MACE-MPA-0 (machine-learned potential) gives Y2ScInN4 (space group P4/mmm) a lowest zone-center optical phonon frequency (negative if imaginary) of -191.0 cm-1.